First-principles data

At the PBEsol level, Na2CdGeO4 (space group I-4) shows a formation energy of -1.65 eV per atom. At the SOGGA level, Pb2LaBiO6 (space group C2/m) shows a formation energy of -1.63 eV per atom. According to rSCAN, GaPdMn2N (space group P4/mmm) (remark: not the ground state; doubtful: it relaxed to a cell whose proportions differ from the given one's by over 8%) has a formation energy of -0.30 eV per atom. According to PBEsol+D3(BJ), CdAlInS2Te2 (space group C2) has a formation energy of -0.57 eV per atom. At the SG4 level, CaLaIr3Rh (space group R-3m) shows a formation energy of -0.52 eV per atom. According to PBEsol, Sr4Ir4Ga2PbGe (space group I4mm) has a formation energy of -0.44 eV per atom. At the HSE06 level, CePt2Al3 (space group P6/mmm) (remark: doubtful: it includes the strain energy of another functional's geometry) shows a formation energy of -1.12 eV per atom. According to HSE06, PtSn4S8Se2 (space group P3m1) (remark: doubtful: it includes the strain energy of another functional's geometry) has a formation energy of -0.40 eV per atom.